Calculated properties

When KInZrCl6 [P-31c] is calculated with r2SCAN + spin-orbit coupling, the r²SCAN bandgap including SOC is 2.43 eV. When V2AuC [P63/mmc] is calculated with r2SCAN, the E_form is -0.44 eV/atom. We ran r2SCAN on YMgAgIn [F-43m] and found that its spectral position of the reflectivity minimum is 570 nm and its R at the reflectance dip is 45 %. We ran r2SCAN+U on RbK2CoO4 [I-42m] and found that its calculated smallest direct band-gap energy Eg,dir is 1.37 eV. We ran r2SCAN+rVV10 on Ta3TeI7 [P63mc] and found that its average atomic basin volume of tantalum from Bader analysis is 16.0 Å³, its average atomic basin volume of tellurium from Bader analysis is 34.4 Å³ and its average atomic basin volume of iodine from Bader analysis is 38.6 Å³. When RbBe2PuCl8 [R-3] is calculated with r2SCAN+rVV10 shifted to the HSE06 gap, the n(0) is 1.68, the high-frequency dielectric constant is 2.83, the refractive index at a wavelength of 589 nm is 1.70, the Δn (long-wavelength limit) is 0.013, the birefringence at 589 nm is 0.015 and the Abbe number (νd) is 55. We ran r2SCAN on Ca8Ga2Al [C2/m] and found that its mean atomic volume is 31.3 Å³/atom. We ran r2SCAN+rVV10 on CuAuSn2Se4 [Fmm2] and found that its C44 is 15.2 GPa, its C55 is 5.8 GPa and its C66 is 11.7 GPa.